compound, symmetry, theory, assured hole Fermi surface complexity factor (HSE06), assured valence-band density of states effective mass at the HSE06 level [m_0], n-type Fermi surface complexity factor Nv*K* from HSE06, "me* (HSE06, lightest direction) [m_0]", maximum eigenvalue of the electron effective mass tensor at the HSE06 level [m_0], smallest HSE06-calculated vertical energy difference between the electron band and the next band near the CB edge [eV]
chalcopyrite-type ZnSiP2, -, HSE06, 1.1, 0.51, 1.4, 0.27, 0.79, 0.44
InZnLiAsP, Pmm2, HSE06, 2.1, 0.40, 0.9, 0.09, 0.12, 0.60
In2Zn4As3I5, Amm2, HSE06, 2.5, 1.13, 0.9, 0.15, 0.22, 0.93